When B on Ga's site next to a vacancy of As in zinc-blende GaAs (space group F-43m) is calculated with DFT-HSE06 (remark: the host may rearrange around B_Ga–v_As(-1); B_Ga–v_As can rearrange into a lower defect; shallow levels aren't counted), the most negative stable charge state is -1 e.

We ran DFT-HSE06 on Si on Al's site next to Zr on Al's site in wurtzite AlN (space group P63mc) (remark: the host may rearrange around Si_Al–Zr_Al(-2); shallow levels aren't counted) and found that its most negative stable charge state is -2 e.

When Si on Zr's site next to interstitial F in monoclinic ZrO2 (space group P21/c) is calculated with DFT-HSE06 (remark: some electrons of Si_Zr–F_i(-3) may be the host's own; Si_Zr–F_i can rearrange into a lower defect; shallow levels aren't counted), the most negative stable charge state is -3 e.

When the Fe–S complex (FeGa–SO) in β-gallium(III) oxide (space group C2/m) is calculated with DFT-HSE06 (remark: shallow levels aren't counted), the most negative stable charge state is -1 e.